Calculated properties

r²SCAN gives a Se substitutional on P (SeP) in Al4PAsSb2 (Amm2, #38) (1 out of 4) an a of 4.200 angstrom, a b-axis length of 8.320 angstrom, a unit-cell parameter c of 11.71 angstrom, an average nearest-neighbor distance at the 4-coordinate dopant site of 2.597 angstrom and a relative change in volume per atom of 0.920 %.
HSE gives a Pt substitutional on Ta (PtTa) in wolframite InTaO4 (1 out of 4) an a of 4.805 angstrom, a b-axis length of 5.769 angstrom, a unit-cell parameter c of 5.203 angstrom, an average nearest-neighbor distance at the 6-coordinate dopant site of 1.973 angstrom and a relative change in volume per atom of -0.437 %.